Calculated properties

Within DFT-r2SCAN, ordered Ba0.5Sr0.5Sn2O3 (space group Amm2) (remark: doubtful: the cell and its end members may not have kept one structure) is found to have an energy of mixing from BaSn2O3 and SrSn2O3 in the Cmcm structure of -2.813 meV/atom.